Calculated properties

formula	space group	system	functional	remark	result
C8H4As2	P21/c	under 4.5 GPa	DFT (LDA)	doubtful	DOS near E_F (about ±0.4 eV) 0.053 states/eV per atom
CsCdCl2Br	P4/mmm	-	DFT-r2SCAN	-	B_0 34 GPa
Al4Te3S3	Cm	-	DFT-r2SCAN	-	volume per atom 28 Å³/atom
BaCdPCl	R3m	at the lattice parameters of BaSrPCl	DFT-r2SCAN	-	mean NN distance 2.871 Å; mean distance d_avg of the 6 nearest atoms from the Cd site 3.182 Å
CH2ClI	Pna21	at 4 GPa	TASK	-	hole effective mass (harmonic mean over directions) 1.425 mₑ
SrPdFeAs2	F222	+1.6% [001] uniaxial strain	DFT-PBEsol	-	volume per atom 19 Å³/atom
Pb3Ti2SnO9	Cm	-4.5% [001] uniaxial strain	AM05	-	electron band mass 1.33 mₑ
MgCdCu3Sn	P63mc	-	DFT-HSE06	-	volume per atom 17 Å³/atom